## tetragonal Ag2BaO2 (#141)
HSEsol results
V/N: 18.0 Å^3/atom

## Mn8H5 (P-3m1)
r²SCAN results
formation enthalpy: -0.01 eV per atom

## InCl2 (Pnna)
HSE results
formation enthalpy: -1.13 eV per atom
experiment: InCl2 (orthorhombic): formation enthalpy = -362.8 kJ/mol (298 K)

## orthorhombic calcium orthostannate (#55)
HSE results
net magnetic moment μ: 0.00 μB per atom